| Formula | Case | Method | Lowest optical phonon frequency at Γ (imaginary shown as negative) [cm^-1] |
|---|---|---|---|
| β-indium monoselenide | uniaxially strained by -1% along [11-20] | r2SCAN+D3(BJ) | 16.39 |